formula, symmetry, functional, result
RaSrO2, R-3m, r²SCAN, Wulff-shape surface energy Σγ_hkl A_hkl/ΣA_hkl 0.40 J m⁻²; percentage of total facet area from the dominant form in the equilibrium morphology 100 %; flatness of the equilibrium crystal shape 1; particle elongation (Gibbs–Wulff construction) 1.01; sphericity Ψ of the equilibrium particle shape 0.81; formation energy ΔE_f for a 5 nm crystallite -2.626 eV/atom
tetragonal GaAcRaO4, #107, r²SCAN, atomic volume 15.3 Å³/atom
tetragonal AuRhMg2, #123, LDA, enthalpy of formation -0.58 eV/atom
orthorhombic YTeBr, #59, HSE06, "calculated smallest direct band-gap energy E_g,dir 2.08 eV"